First-principles data

compound  theory  remark  Allen–Feldman κ at 600 K [W/mK]
amorphous Ge31Si9Te43S17  r2SCAN+rVV10  a learned potential made the glass; this method failed its lab check; its conductivities tend to be low  0.141
a-Ge–As–Se (34 at.% Ge, 15 at.% As and 51 at.% Se)  r2SCAN+rVV10  a learned potential made the glass; this method failed its lab check; its conductivities tend to be low  0.170
a-Si0.59Zn0.23Y0.11Na0.07Ox  r2SCAN+rVV10  a learned potential made the glass; this method failed its lab check; its conductivities tend to be low  0.793
a-La0.61Si0.39Ox  r2SCAN+rVV10  a learned potential made the glass; this method failed its lab check; its conductivities tend to be low  0.723